DFT results

crystal	symmetry	case	method	result	expt.
Cd3BiSbAs2	P-6m2	-	r2SCAN	density 5.696 g/cm^3; mean nearest-neighbour distance 2.711 Å; lattice parameter along the a axis 4.944 Å; c-axis lattice parameter 11.26 Å; mean distance d<sub>avg</sub> of the 5 nearest atoms from the Sb site 2.907 Å	-
hexagonal niobium phosphide	P6<sub>3</sub>/mmc	started as wurtzite	PBE	density 5.301 g/cm^3; mean nearest-neighbour distance 2.451 Å; lattice parameter along the a axis 4.245 Å; c-axis lattice parameter 4.974 Å; shortest interatomic distance involving Nb 2.451 Å	NbP (tetragonal, I41md): density = 6.5 g/cm³ (298 K)
Nb2Si6C5Ge3	P3m1	-	rev-vdW-DF2	density 4.618 g/cm^3; mean nearest-neighbour distance 2.061 Å; lattice parameter along the a axis 3.106 Å; c-axis lattice parameter 27.21 Å; d<sub>avg</sub> (Nb site to first-shell neighbours) 2.029 Å	-
orthorhombic Ir<sub>2</sub>NiAg<sub>2</sub>Cu<sub>7</sub>	Pmm2	-	LDA	density 12.46 g/cm^3; mean nearest-neighbour distance 2.539 Å; lattice parameter along the a axis 3.640 Å; unit-cell edge length b 3.678 Å; c-axis lattice parameter 10.98 Å; mean distance d<sub>avg</sub> of the 12 nearest atoms from the Ir site 2.577 Å	-
rhombohedral silver tantalate	R-3c	-	PBEsol	density 9.359 g/cm^3; mean nearest-neighbour distance 2.066 Å; lattice parameter along the a axis 5.477 Å; c-axis lattice parameter 13.80 Å; mean distance d<sub>avg</sub> of the 6 nearest atoms from the Ag site 2.591 Å	AgTaO3 (perovskite type): density = 9.244 g/cm³ (X-ray cell volume)
cubic barium zirconate	Pm-3m	-	PBEsol	density 6.285 g/cm^3; mean nearest-neighbour distance 2.263 Å; lattice parameter along the a axis 4.181 Å; mean distance d<sub>avg</sub> of the 5 nearest atoms from the Ba site 2.956 Å	density = 6.232 g/cm³ (perovskite type, X-ray cell volume), a = 4.193 Å (cubic perovskite)
α-cristobalite SiO2	P41212	-	PBE	density 2.176 g/cm^3; mean nearest-neighbour distance 1.626 Å; lattice parameter along the a axis 5.083 Å; c-axis lattice parameter 7.097 Å; shortest interatomic distance involving Si 1.626 Å	density = 2.3 g/cm³ (cristobalite, tetragonal), a = 4.97, c = 6.93 Å (low cristobalite)
tetragonal barium metaniobate	P4/mmm	-	PBEsol	density 5.521 g/cm^3; mean nearest-neighbour distance 2.061 Å; lattice parameter along the a axis 3.956 Å; c-axis lattice parameter 8.055 Å; mean distance d<sub>avg</sub> of the 12 nearest atoms from the Ba site 2.782 Å	BaNb2O6 (phase not stated): density = 5.44 g/cm³
tetragonal ordered SrZr<sub>0.5</sub>Ti<sub>0.5</sub>O<sub>3</sub>	I4/m	-	PBEsol	density 5.356 g/cm^3; mean nearest-neighbour distance 2.097 Å; lattice parameter along the a axis 5.612 Å; c-axis lattice parameter 8.079 Å; shortest interatomic distance involving Ti 1.959 Å	-
CaAgOF	P4/nmm	-	PBE	density 5.238 g/cm^3; mean nearest-neighbour distance 2.424 Å; lattice parameter along the a axis 3.731 Å; c-axis lattice parameter 8.333 Å; mean distance d<sub>avg</sub> of the 4 nearest atoms from the Ca site 2.315 Å	-
orthorhombic AgInH<sub>2</sub>O<sub>2</sub>	Amm2	-	rev-vdW-DF2	density 6.078 g/cm^3; mean nearest-neighbour distance 1.431 Å; lattice parameter along the a axis 3.375 Å; unit-cell edge length b 3.946 Å; c-axis lattice parameter 10.53 Å; d<sub>avg</sub> (Ag site to first-shell neighbours) 2.554 Å	-
hexagonal PbC<sub>11</sub>	P-6m2	-	rev-vdW-DF2	density 4.045 g/cm^3; mean nearest-neighbour distance 1.639 Å; lattice parameter along the a axis 2.838 Å; c-axis lattice parameter 19.97 Å; mean distance d<sub>avg</sub> of the 3 nearest atoms from the Pb site 1.639 Å	-
C15 HfV<sub>2</sub>	Fd-3m	+2% biaxial strain in the (001) plane	PBEsol	density 9.840 g/cm^3; mean nearest-neighbour distance 2.666 Å; shortest center-to-vertex distance in the V coordination polyhedron 2.537 Å; longest V bond length in the first coordination shell 2.603 Å; lattice strain perpendicular to the (001) planes -3.213 %	unstrained HfV2 (Laves C15, Fd-3m): density = 9.3 g/cm³
tetragonal ordered Hg<sub>0.5</sub>Zn<sub>0.5</sub>SnO<sub>2</sub>	P4/nmm	-	rVV10	density 7.126 g/cm^3; mean nearest-neighbour distance 2.169 Å; lattice parameter along the a axis 3.924 Å; c-axis lattice parameter 17.17 Å; mean distance d<sub>avg</sub> of the 4 nearest atoms from the Hg site 2.366 Å	-
tetragonal Ga<sub>4</sub>Al<sub>2</sub>P<sub>3</sub>Sb<sub>3</sub>	P-4m2	-	PBE	density 4.350 g/cm^3; mean nearest-neighbour distance 2.493 Å; lattice parameter along the a axis 4.140 Å; c-axis lattice parameter 17.62 Å; mean distance d<sub>avg</sub> of the 4 nearest atoms from the Sb site 2.633 Å	-
monoclinic ordered NiGe<sub>0.25</sub>Si<sub>0.75</sub>	Pm	-	PBEsol	density 6.671 g/cm^3; mean nearest-neighbour distance 2.282 Å; lattice parameter along the a axis 5.204 Å; unit-cell edge length b 3.345 Å; c-axis lattice parameter 5.600 Å; conventional unit cell angle β 90.10 deg	-
tetragonal ordered Zn<sub>0.5</sub>Cd<sub>0.5</sub>Se	P4mm	-	rev-vdW-DF2	density 5.473 g/cm^3; mean nearest-neighbour distance 2.616 Å; lattice parameter along the a axis 5.122 Å; c-axis lattice parameter 3.883 Å; mean distance d<sub>avg</sub> of the 4 nearest atoms from the Zn site 2.575 Å	-
In5P3As2	R3m	-	PBE	density 4.900 g/cm^3; mean nearest-neighbour distance 2.600 Å; lattice parameter along the a axis 4.279 Å; c-axis lattice parameter 52.39 Å; mean distance d<sub>avg</sub> of the 4 nearest atoms from the In site 2.620 Å	-
trigonal SnSi<sub>2</sub>C<sub>3</sub>	P3m1	-	r²SCAN+rVV10	density 4.634 g/cm^3; mean nearest-neighbour distance 1.873 Å; lattice parameter along the a axis 2.879 Å; c-axis lattice parameter 10.53 Å; d<sub>avg</sub> (Sn site to first-shell neighbours) 2.322 Å	-
orthorhombic HfGe<sub>2</sub>NbO<sub>8</sub>	Pmm2	-	PBE+D3(BJ)	density 7.083 g/cm^3; mean nearest-neighbour distance 1.945 Å; lattice parameter along the a axis 3.431 Å; unit-cell edge length b 3.501 Å; c-axis lattice parameter 10.63 Å; mean distance d<sub>avg</sub> of the 4 nearest atoms from the Nb site 1.943 Å	-
monoclinic Lu<sub>2</sub>TaPO<sub>8</sub>	Cm	-	PBE	density 8.223 g/cm^3; mean nearest-neighbour distance 1.878 Å; lattice parameter along the a axis 14.80 Å; unit-cell edge length b 3.694 Å; c-axis lattice parameter 5.107 Å; conventional unit cell angle β 93.66 deg	-
monoclinic zirconium silicate	P2	-	r2SCAN	density 2.695 g/cm^3; mean nearest-neighbour distance 1.709 Å; lattice parameter along the a axis 5.741 Å; unit-cell edge length b 6.204 Å; c-axis lattice parameter 9.520 Å; conventional unit cell angle β 92.25 deg	ZrSiO4 (phase not stated): density = 4.6 g/cm³ (293 K)
rutile hafnia	-	-	PBE	density 9.181 g/cm^3; mean nearest-neighbour distance 2.095 Å; lattice parameter along the a axis 4.860 Å; c-axis lattice parameter 3.224 Å; shortest interatomic distance involving Hf 2.095 Å	HfO2 (phase not stated): density = 10.2 g/cm³
orthorhombic ordered Hf<sub>0.5</sub>Zr<sub>0.5</sub>GeO<sub>4</sub>	C222	-	PBEsol	density 6.074 g/cm^3; mean nearest-neighbour distance 1.930 Å; lattice parameter along the a axis 5.397 Å; unit-cell edge length b 10.19 Å; c-axis lattice parameter 5.397 Å; mean distance d<sub>avg</sub> of the 6 nearest atoms from the Ge site 1.928 Å	-
hexagonal TaCrN<sub>2</sub>	P-6	-	PBE	density 10.39 g/cm^3; mean nearest-neighbour distance 2.001 Å; lattice parameter along the a axis 5.049 Å; c-axis lattice parameter 5.668 Å; d<sub>avg</sub> (Cr site to first-shell neighbours) 2.049 Å	-
rhombohedral ScInO<sub>3</sub>	R3c	-	PBEsol	density 5.682 g/cm^3; mean nearest-neighbour distance 2.071 Å; lattice parameter along the a axis 5.402 Å; c-axis lattice parameter 14.42 Å; mean distance d<sub>avg</sub> of the 6 nearest atoms from the In site 2.197 Å	-
hexagonal CoNiP	-	-	PBE	density 7.595 g/cm^3; mean nearest-neighbour distance 2.223 Å; lattice parameter along the a axis 5.826 Å; c-axis lattice parameter 3.316 Å; mean distance d<sub>avg</sub> of the 11 nearest atoms from the Co site 2.520 Å	-
ScGaN2	P4/mmm	-	PBEsol	density 5.660 g/cm^3; mean nearest-neighbour distance 2.182 Å; lattice parameter along the a axis 3.086 Å; c-axis lattice parameter 4.397 Å; mean distance d<sub>avg</sub> of the 6 nearest atoms from the Ga site 2.187 Å	-
monoclinic SbB<sub>3</sub>N<sub>4</sub>	C2/m	-	rev-vdW-DF2	density 3.945 g/cm^3; mean nearest-neighbour distance 1.538 Å; lattice parameter along the a axis 13.10 Å; unit-cell edge length b 2.637 Å; c-axis lattice parameter 10.51 Å; conventional unit cell angle β 102.8 deg	-
cubic Al<sub>2</sub>Mn	Fm-3m	-	PBEsol	density 3.608 g/cm^3; mean nearest-neighbour distance 2.534 Å; lattice parameter along the a axis 5.853 Å; mean distance d<sub>avg</sub> of the 8 nearest atoms from the Mn site 2.534 Å	-
trigonal Al<sub>2</sub>GaP<sub>2</sub>As	P3m1	-	PBEsol	density 3.411 g/cm^3; mean nearest-neighbour distance 2.377 Å; lattice parameter along the a axis 3.909 Å; c-axis lattice parameter 9.588 Å; mean distance d<sub>avg</sub> of the 4 nearest atoms from the Al site 2.403 Å	-
tetragonal Li<sub>2</sub>CdSrH<sub>6</sub>	P4/mmm	-	PBEsol	density 3.844 g/cm^3; mean nearest-neighbour distance 1.929 Å; lattice parameter along the a axis 3.627 Å; c-axis lattice parameter 7.222 Å; mean distance d<sub>avg</sub> of the 12 nearest atoms from the Cd site 2.538 Å	-